CeSrBaO4 [Pmc21, No. 26] by r2SCAN => V/N 17.5 Å3/atom